HSE06 on r2SCAN+rVV10 geometries gives Hf-doped layered hexagonal Al0.75Sc0.25N with charge-compensating cation vacancies (Hf on 6.25%, vacancies on 2.08% of cation sites), layers held flat (clamped to the wurtzite phase's (0001) plane at +2% biaxial strain, one quasi-random Al32Sc12Hf3N48 cell) (remark: not checked against measurements) a relative energy with respect to the wurtzite film of 99.6 meV per formula unit.
LDA predicts that perovskite CaTiO3 with 1 Ti replaced by In and 1 O by F in a supercell of 8 formula units (lowest arrangement found, stress-free, space group P1, pseudocubic axes a ≤ b ≤ c) (remark: the same calculation in PBEsol on the r2SCAN+rVV10 structure missed its lab check) has an electronic dielectric constant along a of 5.74, an electronic dielectric constant ε∞ along b of 5.79 and a high-frequency dielectric constant along c of 5.61.
HSE06 at r2SCAN's lattice predicts that substitutional silicon on the aluminum site paired with an interstitial hydrogen atom (Si_Al–H_i) in theta-alumina (charge 0, C1 symmetry, local vibrational mode: the 3rd highest of 3, a bend or wag of H across its bonds to Si and Al) has a harmonic frequency of 1313 1/cm.
ωB97M-V/C-PCM//B3LYP-D4 gives the Si–C bond-breaking reaction of SiF3-CH2Si(OH)3 (a cluster modeling SiC or SiCO) with F⁻ in water (3 further explicit waters, etchant at 1 mol/L, associative path) (remark: this method missed its lab check) a largest free energy barrier at 25 °C measured from the reactants or any preceding on- or off-pathway minimum of 125.0 kJ/mol and a lg(k/s⁻¹) per bond from Eyring theory at 25 °C and c(etchant) = 1 mol/L of -9.1.
PW6B95-D3(BJ)//ωB97X-D3(BJ) predicts that the exchange reaction GaH(C2H5)2(g) + SiH4(g) → GaH2(C2H5)(g) + SiH3CH2CH3(g) (remark: not checked against measurements) has an activation enthalpy ΔH‡ at 298 K for the singlet pathway from isolated reactants of 98.6 kJ/mol.
PBEsol ΔSCF on r2SCAN+rVV10 geometries gives an F atom (bonded to 3 Ti of the surface) of reacted MoF6 (split into F4MoO (with O from the slab, on O and Ti) and 2 × F (on Ti)) on pristine (110) facet of rutile-type TiO2 (coverage 0.87 per nm²) (remark: not checked against measurements; other products may be lower) a F 1s XPS chemical shift referenced to the F atom bonded to Mo in the free MoF6 molecule of -1.88 eV.
HSE06 predicts that substitutional silicon on the hafnium site paired with an interstitial lithium atom (Si_Hf–Li_i) in m-hafnium oxide (charge 0, spin 1/2, about C1 symmetry, nucleus: O with 1 Si at 1.67 Å and 2 Hf at 2.14 to 2.15 Å, 1.67 Å from the atom with the most spin) (remark: this charge is never the stable one) has a p-orbital spin population in the atom's PAW sphere of 0.038 electrons.
r2SCAN predicts that diffusion of the interstitial F in bulk tetragonal WSi2 (remark: this method missed its lab check) has a barrier to migration of 0.32 eV.
HSE06 ΔSCF on r2SCAN+rVV10 geometries predicts that a surface Ge atom (bonded to 3 Ge, and to W of the adsorbate; 0.4 Å below the adsorbate-free surface's top heavy atom; one of 2 alike) beside the adsorbed product of the step WF5* → WF4* + F* (earlier: WF6 dissociates at its bond to F) on clean (100) surface of germanium with p(2×2) ordering of buckled dimers (coverage 0.78 per nm²) (remark: its lab check passed, but had no case like this; a 3p hole stands in for the 3d one; the product may have lower forms; less sure, as electrons probably drifted into a level that the hole pulls down) has a Ge 3d5/2 core-level binding energy (CLBE, from the surface's pre-adsorption vacuum level, aligned to one measured peak) of 33.62 eV and a Ge 3d5/2 relative binding energy (substrate line set to zero) of -0.21 eV.
r2SCAN+rVV10 gives Hf0.25Zr0.75O2:Ba (Pca2₁, 3.12% cation-site substitution, 1.56% of O sites vacant for charge balance) (stress-free, one quasi-random Zr24Hf7BaO63 cell, lowest unconstrained path found for polarization reversal in 32 formula units) (remark: not checked against measurements) an energy barrier for polarization reversal of 50.1 meV per formula unit.
r2SCAN-D4/SMD//B3LYP-D4 predicts that the oxidation of the Si-Si bond in the SiF3-Si(GeH3)3 cluster (a model for SiGe) by CH3C(O)OOH in aqueous medium (3 further explicit waters, etchant at 1 mol/L, multistep oxidation) (remark: this method missed its lab check; the change with temperature is unreliable) has a lg(k/s⁻¹) per bond from Eyring theory at 80 °C and c(etchant) = 1 mol/L of 6.3.
LAK on r2SCAN geometries gives an O atom (bonded to 3 In and 1 Zn; 3.81 Å from the defect) at interstitial H (charge -1; as a hydroxyl; nearest metals Ga at 2.2 Å, Zn at 2.3 Å, In at 2.4 Å, In at 3.0 Å and In at 3.0 Å) in amorphous InGaZnO_x (In/Ga/Zn molar ratio 2/1/1) (remark: such values missed their lab check; a learned potential made the glass; it may ionize in a larger cell; metals trap two of the electrons, and in HSE06 such forms are almost never as stable as charge +1) a ¹⁷O quadrupolar coupling constant C_Q of -3.23 MHz.